Computed values

formula  symmetry  functional  result
BiTaO4  #15  r²SCANh  electronic permittivity 5.43; lowest optical vibration at Γ 68 cm⁻¹; highest vibration at Γ, with the longitudinal shift 788 cm⁻¹
MgCd7Te16  #2  r²SCAN  net magnetic moment 0.00 μB per atom